Calculated properties

Ag4P3 (space group P21/m) was studied in r2SCAN+rVV10, where its volume per atom equals 18.2 Å³/atom.
AlGe3MoN5 (space group P-1) was studied in r2SCAN, where its enthalpy of formation equals -0.51 eV atom⁻¹.
Hf4CoPd11 (space group C2/m) (double counting: fixed, bands: pbesol, kelvin: 600) was studied in PBEsol+DMFT at 600 K with a fixed double counting, paramagnetic, where its calculated paramagnetic-phase band gap from dynamical mean-field theory equals 0.0 eV, its mass enhancement m*/m from DFT+DMFT equals 1.70, its DMFT electronic specific heat coefficient per formula unit equals 24.4 mJ/(mol K²), its DMFT long-time local moment along one axis in the paramagnetic state, maximum over sites equals 0.65 μB and its largest equal-time local moment along one axis in DMFT equals 1.49 μB.
Within r2SCAN, Ti3NbFe8Sn4 (space group Pm-3m) is found to have a maximum on-site magnetic moment of 2.17 μB, a saturation magnetisation μ_0M_s of 0.00 T and an abs((N_↑ − N_↓)/(N_↑ + N_↓)) at EF of 0.00 %.
Within HSE06, Ca4Mg3CdAs4I4 (space group P-3m1) is found to have an enthalpy of formation of -1.28 eV atom⁻¹.
YAlB4 (0001) (space group P6/mmm) was studied in r2SCAN, where its workfunction equals 3.39 eV.
Within r2SCAN, rock-salt CaSe (space group Fm-3m) is found to have a ρ_calc of 3.78 g/cm^3 and an energy of cohesion of 4.63 eV atom⁻¹. When it is measured, the density is 3.82 g/cm³ and the cohesive energy is 191 kcal/mol, or 4.14 eV per atom (298 K).
Within r2SCAN, Ca3B2N4 (space group Pm-3m) (no spin) is found to have an enthalpy of formation of -1.33 eV atom⁻¹. When Ca3B2N4 (phase not stated) is measured, the formation enthalpy is -1062.1 kJ/mol (298 K, oxide melt solution calorimetry).
Within r2SCAN+U, by a search for non-collinear orders, Fe4Sc2O9 (space group R-3c) is found to have a M_tot (noncollinear) of 3.30 μB per formula unit.
Within r2SCAN, Na2OsF7 (space group Fd-3m) is found to have a ferromagnetic stabilization energy relative to the lowest competing magnetic order of -6 meV per magnetic atom.
Within r2SCAN+U, CdFe2Mo2O10 (space group P21/c) is found to have a total magnetic moment per atom of 0.00 Bohr magnetons per atom.
Within r2SCAN+rVV10, PdIn2GeTe5 (space group P-3m1) is found to have a ρ_calc of 6.49 g/cm^3, an energy relative to competing phases of 55 meV atom⁻¹, an energy of cohesion of 3.23 eV atom⁻¹ and a density of states at the Fermi level of 0.21 per eV per atom.
AgNbO3 (space group C2/m) was studied in G0W0 with spin-orbit coupling, where its calculated VBM–CBM gap equals 3.27 eV. In experiments on AgNbO3 (perovskite), the band gap is 2.7 eV (approximate value).
Within r2SCAN+rVV10, LaSi3As5 (space group P1) is found to have a ρ_calc of 4.62 g/cm^3, an energy relative to competing phases of 113 meV atom⁻¹ and an energy of cohesion of 4.16 eV atom⁻¹.
ScNbF7 (space group I4/mmm) was studied in r2SCAN+rVV10, where its calculated direct band gap equals 2.87 eV.
Au2HfS3 (space group C2/m) was studied in r2SCAN+rVV10, where its calculated VBM–CBM gap equals 0.44 eV.
ordered In0.5Ga0.5Se0.5S0.5 (space group R3m) was studied in r2SCAN+rVV10, where its volume per atom equals 25.4 Å³/atom.
Cr3Si-type Nb3Si was studied in r2SCAN, where its enthalpy of formation equals -0.41 eV atom⁻¹.
Within r2SCAN, Cd2BeO3 (space group Pca21) is found to have a ρ_calc of 7.03 g/cm^3, an energy relative to competing phases of 33 meV atom⁻¹ and an energy of cohesion of 4.21 eV atom⁻¹.
Within r2SCAN, SrGaS3 (space group Pbca) is found to have an enthalpy of formation of -1.43 eV atom⁻¹.
Within r2SCAN+rVV10, Hg2OS (space group P1) is found to have a volume per atom of 21.1 Å³/atom.
PtAu2O5 (space group P21/m) was studied in r2SCAN+rVV10, where its total magnetic moment per atom equals 0.00 Bohr magnetons per atom.
Within r2SCAN, KNa2Sc2TiSe6 (space group P31m) is found to have a modulus of elasticity in shear of 31 GPa and a tensile modulus of 76 GPa.
Within r2SCAN, TmMn2Si2C (space group P4/mmm) is found to have an enthalpy of formation of -0.44 eV atom⁻¹.
Within r2SCAN, epsilon-Co3N is found to have a modulus of elasticity in shear of 96 GPa and a tensile modulus of 248 GPa.
Within r2SCAN, Sc3ZrN (space group R3m) (remark: the magnetic order is undecided) is found to have a total magnetic moment per atom of 0.01 Bohr magnetons per atom.
Ta2Te5 (space group Pmm2) was studied in r2SCAN+rVV10, where its enthalpy of formation equals -0.35 eV atom⁻¹.
ZrNbWN5 (space group P21/c) was studied in r2SCAN, where its calculated VBM–CBM gap equals 1.51 eV.
SrB4O7 (space group Pmn21) was studied in G0W0@r2SCAN, where its calculated minimum direct gap minus fundamental gap from G0W0, excluding exciton binding equals 0.40 eV.
Within r2SCAN, La2ZrO5 (space group P21/m) is found to have a total magnetic moment per atom of 0.00 Bohr magnetons per atom.
VSi17N24 (space group Pm) (double counting: following, bands: pbesol, kelvin: 600) was studied in PBEsol+DMFT at 600 K, paramagnetic, where its calculated paramagnetic-phase band gap from dynamical mean-field theory equals 0.0 eV, its DMFT long-time local moment along one axis in the paramagnetic state, maximum over sites equals 0.90 μB and its largest equal-time local moment along one axis in DMFT equals 1.70 μB.
BaWS4 (space group I41/a) was studied in r2SCAN+rVV10, where its enthalpy of formation equals -1.21 eV atom⁻¹.